Simulation summary

Crystal  Symmetry  Method  Remark  Result  experiment
calcite-type manganese carbonate  -  r2SCAN+U  -  maximum on-site magnetic moment 4.31 Bohr magnetons; μ_0M_s 0.00 T; ferromagnetic stabilization energy relative to the lowest competing magnetic order -11.1 meV per magnetic atom  ordered moment = 5 μB (calcite, for Mn)
SrRu₂O₆  P3̄1m  r²SCAN  -  maximum on-site magnetic moment 1.41 Bohr magnetons; μ_0M_s 0.00 T; ferromagnetic stabilization energy relative to the lowest competing magnetic order -207 meV per magnetic atom  ordered moment = 1.3 μB (for Ru)
Nb₃V  Cmcm  r²SCAN  -  maximum on-site magnetic moment 1.43 Bohr magnetons; μ_0M_s 0.00 T; magnitude of the spin polarization at the Fermi level 0.00 %; ferromagnetic stabilization energy relative to the lowest competing magnetic order -30 meV per magnetic atom  -
Zn₈Ti₇VN₁₆  P1  r2SCANh  the magnetic order is undecided  maximum on-site magnetic moment 0.73 Bohr magnetons; μ_0M_s 0.03 T; ferromagnetic stabilization energy relative to the lowest competing magnetic order 0.0 meV per magnetic atom  -
Ta2Ni3Ru3  Pmmm  r²SCAN  the magnetic order is undecided  maximum on-site magnetic moment 0.16 Bohr magnetons; μ_0M_s 0.05 T; magnitude of the spin polarization at the Fermi level 0.00 %; ferromagnetic stabilization energy relative to the lowest competing magnetic order 1 meV per magnetic atom  -
Ti₃Ge  P4₂/n  r²SCAN  -  maximum on-site magnetic moment 0.67 Bohr magnetons; μ_0M_s 0.00 T; magnitude of the spin polarization at the Fermi level 0.00 %; ferromagnetic stabilization energy relative to the lowest competing magnetic order -32 meV per magnetic atom  -
Co₂TaTe₂  Pbam  r2SCAN+rVV10  -  maximum on-site magnetic moment 1.11 Bohr magnetons; μ_0M_s 0.00 T; magnitude of the spin polarization at the Fermi level 0.00 %; ferromagnetic stabilization energy relative to the lowest competing magnetic order -19 meV per magnetic atom  -
CdFe₂O(PO₄)₂  Pnma  r2SCAN+U  -  maximum on-site magnetic moment 4.01 Bohr magnetons; μ_0M_s 0.00 T; ferromagnetic stabilization energy relative to the lowest competing magnetic order -91 meV per magnetic atom  -